First-principles data

* Zr5Ga4 (space group P63/mcm, No. 193): DFT (r2SCAN) (remark: has imaginary modes) phonon ω_min (imaginary modes negative) -23 cm⁻¹, maximum phonon frequency 253 cm⁻¹
* BaSrYNbO6 (space group F-43m, No. 216): DFT (r2SCAN) (remark: has imaginary modes) phonon ω_min (imaginary modes negative) -153 cm⁻¹, maximum phonon frequency 832 cm⁻¹
* Hg3VSe2F6 (space group C2/m, No. 12): r²SCAN+U+rVV10 (remark: has imaginary modes) phonon ω_min (imaginary modes negative) -124 cm⁻¹, maximum phonon frequency 616 cm⁻¹, frequency of the highest longitudinal optical (LO) mode at the Γ point 616 cm⁻¹
* Cu2RuO5 (space group C2/m, No. 12): DFT (r2SCAN) (remark: has imaginary modes) phonon ω_min (imaginary modes negative) -14 cm⁻¹
* cubic rubidium lead trichloride: r²SCAN+rVV10 (remark: has imaginary modes) phonon ω_min (imaginary modes negative) -63 cm⁻¹, maximum phonon frequency 278 cm⁻¹, frequency of the highest longitudinal optical (LO) mode at the Γ point 248 cm⁻¹
* Hf2N2Te (space group Immm, No. 71): DFT (r2SCAN) (remark: has imaginary modes) phonon ω_min (imaginary modes negative) -30 cm⁻¹, maximum phonon frequency 775 cm⁻¹, frequency of the highest longitudinal optical (LO) mode at the Γ point 687 cm⁻¹
* SmCo2In (space group Pmma, No. 51): DFT (r2SCAN) (remark: has imaginary modes) phonon ω_min (imaginary modes negative) -89 cm⁻¹, maximum phonon frequency 258 cm⁻¹
* tribasic barium phosphate (space group P21/c, No. 14): DFT (r2SCAN) (remark: has imaginary modes) phonon ω_min (imaginary modes negative) -30 cm⁻¹, maximum phonon frequency 1103 cm⁻¹, frequency of the highest longitudinal optical (LO) mode at the Γ point 1099 cm⁻¹
* Sn6SiO8 (space group P63mc, No. 186): DFT (r2SCAN) (remark: has imaginary modes) phonon ω_min (imaginary modes negative) -90 cm⁻¹, maximum phonon frequency 874 cm⁻¹, frequency of the highest longitudinal optical (LO) mode at the Γ point 874 cm⁻¹
* La4TiO4Se4 (space group C2/m, No. 12): DFT (r2SCAN) (remark: has imaginary modes) phonon ω_min (imaginary modes negative) -112 cm⁻¹, maximum phonon frequency 617 cm⁻¹, frequency of the highest longitudinal optical (LO) mode at the Γ point 611 cm⁻¹
* Ga(NH3)F3 (space group Aem2): r²SCAN+rVV10 (remark: has imaginary modes) phonon ω_min (imaginary modes negative) -57 cm⁻¹, maximum phonon frequency 3481 cm⁻¹, frequency of the highest longitudinal optical (LO) mode at the Γ point 3475 cm⁻¹
* Fe2VSe4 (space group C2/m, No. 12): r²SCAN+rVV10 (remark: has imaginary modes) phonon ω_min (imaginary modes negative) -43 cm⁻¹, maximum phonon frequency 253 cm⁻¹